Calculated properties

Crystal & Space group & Case & Theory & Result & expt. \\
\hline
PbSnSSe & P2/m & -1.5% uniaxial strain along [100] & GAM & lowest optical phonon at the zone centre (negative if imaginary) -102.3 cm⁻¹ & - \\
Ti3Rh & Pm-3n & at the lattice parameters of Ti3Au & r2SCAN & mean distance to the nearest neighbour 2.617 Å; mean distance from the Rh site to its 12 nearest neighbours 2.843 Å & - \\
B1 zinc sulphide & - & - & r²SCAN+rVV10 & density 5.046 g/cm³; mean distance to the nearest neighbour 2.521 Å; lattice constant a 5.043 Å; mean distance from the Zn site to its 6 nearest neighbours 2.521 Å & ZnS (phase not stated): density = 4.088 g/cm³ (single crystal, 300 K) \\
AlGeP & P3m1 & - & LAK & calculated band gap 1.36 eV & - \\
Cu2SnBr6 & R-3 & at 8 GPa & HSE06+D3 & volume 21.5 Å³ per atom & - \\
HfTeH2 & R3m & - & LDA & shear modulus (Hill average) 71.16 GPa; Young's modulus (Hill average) 174.7 GPa; elastic constant C11 228.8 GPa; elastic constant C12 55.35 GPa; elastic constant C13 38.02 GPa; elastic constant C33 241.5 GPa & - \\
NiIn2 & Fm-3m & - & LDA (VWN) & density of states within about 0.2 eV of the Fermi level 0.445 states/eV per atom; mean Fermi velocity 9.638 10⁵ m/s & - \\
WCo & P4/mmm & - & r2SCAN & volume 12.9 Å³ per atom & - \\